Computed values

formula, space group, system, theory, result
MoSi2, #139, "Ca diffusion by exchange with a vacancy, replacing silicon, with a silicon-site vacancy as its partner", r²SCAN, QTAIM (Bader) net atomic charge of Ca at the saddle point 1.08 e; local magnetic moment on Ca in the transition state 0 μ_B; transition-state relaxation volume 10.1 Å^3; d_min(Ca-Mo) at the TS 2.53 angstrom; d_min(Ca-Si) at the TS 2.68 angstrom
Ni3Si, Pm-3m, "Ca migration by the vacancy mechanism, on Ni's site, paired with a vacancy of Ni", r²SCAN, QTAIM (Bader) net atomic charge of Ca at the saddle point 1.11 e; local magnetic moment on Ca in the transition state 0 μ_B; transition-state relaxation volume 12.9 Å^3; d_min(Ca-Ni) at the TS 2.50 angstrom; d_min(Ca-Si) at the TS 2.70 angstrom